Computed values

crystal	case	method	Bader charge of Hf (one atom 3.0 Å from the defect's centre) [e]	Bader charge of Hf (one atom 3.2 Å from the defect's centre) [e]	Bader charge of O (one atom 3.2 Å from the defect's centre) [e]	Bader charge of Hf (one atom 3.3 Å from the defect's centre) [e]	Bader charge of O (one atom 3.4 Å from the defect's centre) [e]	Bader charge of O (one atom 3.6 Å from the defect's centre) [e]
m-HfO₂	Si–F defect pair (Si_Hf–F_O), O site (3 × Hf, 2.04–2.14 Å), q = +1	r²SCAN	2.66	2.67	-1.35	2.65	-1.29	-1.34